Compound & Case & Method & Density of states within about 0.4 eV of the Fermi energy [states/eV per atom] \\
\hline
B2 PdIn & W$_{\mathrm{In}}$, 1-in-16 replacement & DFT (r2SCAN) & 0.456 \\